First-principles data

Task: estimate the r2SCAN result for Ni4Si3 in I4/mmm.
Answer: volume 10.8 Å³ per atom

Q: What does r2SCAN give for AlBaNaO3 in C2/c, monoclinic?
A: The volume is 13.4 Å³ per atom.

Q: What does r2SCAN give for SrIn2RuO6 in R3?
A: The volume is 12.5 Å³ per atom.

Q: What does r2SCAN give for Au4SrS3 in P-1, triclinic?
A: The volume is 24.0 Å³ per atom.

Q: What does r2SCAN+rVV10 give for Bi3EuBa2Li3 in P63/mcm, hexagonal?
A: The volume is 31.3 Å³ per atom.

Task: estimate the r2SCAN result for IrZrYO6 in Cc, monoclinic.
Answer: volume 12.0 Å³ per atom

Q: What does r2SCAN+rVV10 give for Rb12GaGe4VS18 in Cm?
A: The volume is 29.9 Å³ per atom.

Q: What does r2SCAN give for Ti2FeCo2Sb3 in Cm?
A: The volume is 17.9 Å³ per atom.

Q: What does r2SCAN give for GaZn4Mn4 in I4/mmm, tetragonal?
A: The volume is 14.2 Å³ per atom.

Task: estimate the r2SCAN result for Pt2Ni5 in C2/m, monoclinic.
Answer: volume 12.1 Å³ per atom

Task: estimate the r2SCAN result for Mn3FeGe3 in Pm.
Answer: volume 14.1 Å³ per atom

Task: estimate the r2SCAN+U+rVV10 result for W2NiO7 in Pa-3, cubic.
Answer: volume 16.7 Å³ per atom

Q: What does r2SCAN+rVV10 give for GaReI6 in P-1?
A: The volume is 40.8 Å³ per atom.

Task: estimate the r2SCAN+U+rVV10 result for WCrF7 in C2221, orthorhombic.
Answer: volume 12.0 Å³ per atom

Q: What does r2SCAN+rVV10 give for RhC2O5 in P-1, triclinic?
A: The volume is 13.1 Å³ per atom.

Q: What does HSE06 give for Cr9Cd3TeS15 in Pm, monoclinic?
A: The volume is 19.6 Å³ per atom.

Task: estimate the r2SCAN+U result for Ti3HfO5 in Cm, monoclinic.
Answer: volume 11.9 Å³ per atom

Task: estimate the r2SCAN+rVV10 result for AcSbS3 in Pnma, orthorhombic (no spin).
Answer: volume 24.5 Å³ per atom

Task: estimate the PBEsol result for Al3Zn2Ni4Fe2Ti in P-3m1, trigonal.
Answer: volume 11.7 Å³ per atom

Task: estimate the r2SCAN result for NbFe2Rh3 in P4/mmm.
Answer: volume 13.8 Å³ per atom

Q: What does r2SCAN give for Co3Si in I4/mcm, tetragonal?
A: The volume is 10.6 Å³ per atom.

Q: What does r2SCAN give for Ga2Au2SiO4 in Cm, monoclinic (no spin)?
A: The volume is 16.2 Å³ per atom.

Task: estimate the r2SCAN+U+rVV10 result for CoCu2SbO5 in P21/c, monoclinic.
Answer: volume 11.9 Å³ per atom

Q: What does r2SCAN+U give for TiInF4 in Cmc21, orthorhombic?
A: The volume is 15.9 Å³ per atom.